According to DFT (LDA), NpNi<sub>2</sub>Si<sub>2</sub> (No. 139) has a density of states within about 0.4 eV of the Fermi level of 1.744 states/eV per atom and a largest spin moment on one atom of 3.173 μB.